DFT results

| Formula | Space group | System | Functional | Calculated VBM–CBM gap [eV] | lab value |
|---|---|---|---|---|---|
| La₆As₂SbBi₃ | C2/m | (010) plane strained biaxially by -2% | optB88-vdW | 0.0 | - |
| In₃Fe | P4₂/mnm | constrained to the RuIn₃ lattice | HSE06 | 0.0 | - |
| Ga₇P₆Sb | Cm | - | GW (G₀W₀@HSE06) | 1.7 | - |
| Ni5SnSb | P4/mmm | - | PBEsol | 0.0 | - |
| Al₂TeSe | P6̄m2 | constrained to the Ga₂TeSe lattice | HSEsol | 1.4 | - |
| C₄H₁₀ | P2₁/c | - | HSE06+D3 | 8.5 | - |
| Sn₃Ga₂Cd₂ | P1̄ | P1̄-ordered, unlike-pair fraction 50% | PBEsol | 0.0 | - |
| D019 Co₃W | - | - | AM05 | 0.0 | - |
| HgZn₂MgSTe₃ | Pm | - | MVS | 1.6 | - |
| Xe | Im3̄m | at a pressure of 0.5 GPa | HISS | 7.9 | Xe (solid): band gap = 9.3 eV (solid, at zero pressure) |
| In₂CaTe₄ | I422 | - | LDA | 0.6 | - |
| Cu₃Mo₄ | Fmmm | +1.2% uniaxial strain parallel to [001] | HISS | 0.0 | - |
| Sc₂Sr₂O₅ | Pbam | at a pressure of 6 GPa | ωB97X | 9.5 | - |
| Ni₃CoFe | R3m | - | BEEF-vdW | 0.0 | - |
| WNb₃ | Immm | - | r2SCAN | 0.0 | - |
| Zn₃MgSr₄ | P4/mmm | - | PBEsol | 0.0 | - |